Computed values

Within r2SCAN+DMFT at 600 K with a fixed double counting, TaFeIr2Al2 (P-3m1) (double counting: fixed, kelvin: 600, wavelength: 633) is found to have a calculated paramagnetic-state gap in the dynamical mean-field theory calculation of optical properties of 0.0 eV, a DMFT-calculated reflectivity R at λ = 633 nm of 49 %, an α(633 nm) from DMFT of 45.0 per μm, a ratio of DMFT to DFT optical spectral weight up to 0.5 eV of 82 %, a solar absorptivity of the planar metal surface from dynamical mean-field theory of 51 % and a daylight transmittance of a 10 nm film of the metal from dynamical mean-field theory of 21 %.